Computed values

## IrSi in Pnma, S migration by the interstitial mechanism, on the way S takes a site of Si and pushes that atom out
r2SCAN+rVV10 on rescaled r2SCAN geometries results
remark: not checked against measurements
migration energy for three-dimensional diffusion excluding zero-point energy: 1.88 eV
ZPE-corrected 3D migration barrier (ZPE from r2SCAN): 1.84 eV

## NbC in #225, N$_{i}$ migration
PBEsol on rescaled r2SCAN geometries results
remark: not checked against measurements; the barrier differs much at the rougher settings that chose the path
migration energy for three-dimensional diffusion excluding zero-point energy: 1.07 eV
ZPE-corrected 3D migration barrier (ZPE from r2SCAN): 1.07 eV

## TaSi$_{2}$ in #180, C$_{i}$ migration
PBEsol on rescaled r2SCAN geometries results
remark: not checked against measurements
migration energy for three-dimensional diffusion excluding zero-point energy: 0.75 eV
ZPE-corrected 3D migration barrier (ZPE from r2SCAN): 0.71 eV

## Mo$_{3}$Si in #223, S$_{i}$ migration
r²SCAN results
remark: not checked against measurements
migration energy for three-dimensional diffusion excluding zero-point energy: 0.46 eV
ZPE-corrected migration barrier for 3D diffusion: 0.44 eV

## Ru in P63/mmc, S migration by the interstitial mechanism
RPBE on rescaled r2SCAN geometries results
remark: not checked against measurements; the small cell strains the interstitial, raising its energy; the small cell strains the saddle, raising its energy
migration energy for three-dimensional diffusion excluding zero-point energy: 1.02 eV
ZPE-corrected 3D migration barrier (ZPE from r2SCAN): 1.01 eV

## TaN in #189, Ar$_{i}$ migration, Ar kicks out N and takes its lattice site en route
r2SCAN+rVV10 on rescaled r2SCAN geometries results
remark: not checked against measurements; the small cell strains the interstitial, raising its energy; the small cell strains the saddle, raising its energy; a lower path may have been missed
migration energy for three-dimensional diffusion excluding zero-point energy: 3.73 eV
ZPE-corrected 3D migration barrier (ZPE from r2SCAN): 3.71 eV

## IrO$_{2}$ in #136, C$_{i}$ migration, resting state: C_O + kicked-out O
PBEsol on rescaled r2SCAN geometries results
remark: not checked against measurements
migration energy for three-dimensional diffusion excluding zero-point energy: 2.35 eV
ZPE-corrected 3D migration barrier (ZPE from r2SCAN): 2.33 eV

## MoSi$_{2}$ in #139, F$_{i}$ migration
r²SCAN results
remark: not checked against measurements
migration energy for three-dimensional diffusion excluding zero-point energy: 0.81 eV
ZPE-corrected migration barrier for 3D diffusion: 0.79 eV